Computed values

DFT (PBEsol) predicts that rhombohedral Mg-La-Pd-Ag compound MgLaPdAg (R3m) has a volume of 22 Å³ per atom.
DFT (PBEsol) gives a film with its surfaces parallel to the (110) planes of Mg-Zr-Pt compound MgZr$_2$Pt (roughly 12 Å in thickness, outermost Mg sites occupied by Cd) a mean distance to the nearest neighbour of 2.811 Å, a height between the outermost atoms of 9.526 Å and a distance from a replaced site to the nearest atom of the rest of the film of 2.907 Å.
optB86b-vdW predicts that monoclinic AcHO$_2$ (P2$_1$) has a calculated smallest direct gap of 3.712 eV.
DFT (PBEsol) predicts that tetragonal Ti-Mo-Ga compound TiMo$_2$Ga$_2$(100) surface (P4/mbm) (film thickness 13.3 Å) has a work function of 4.4 eV.
HSE06 hybrid DFT gives rhombohedral Ta-W compound Ta$_2$W$_5$(0001) surface (R$\bar{3}$m) (film thickness 6.4 Å) a density of states within about 0.2 eV of the Fermi level of 0.721 states/eV per atom.
DFT (PBEsol) gives Pd5Au2Zn2 (C2/m) a lowest optical phonon at the zone centre (negative if imaginary) of 77.38 cm⁻¹.
DFT (PBEsol) gives a neutral Se vacancy (V$_\text{Se}$) (next to 2 Cu and 1 Se) in orthorhombic cesium copper selenide CsCuSe$_4$ (P2$_1$2$_1$2$_1$) (48-atom supercell) a calculated widest gap near the Fermi level of 0.594 eV and a calculated gap between filled and empty levels of 0.594 eV.
SevenNet-l3i5 (machine-learned potential) gives a substitutional Te impurity at the Br site (Te$_\text{Br}$) in rhombohedral cesium thallium bromide CsTlBr$_2$ (R$\bar{3}$m) (1/14 substitution) a substitution energy of 2.1 eV.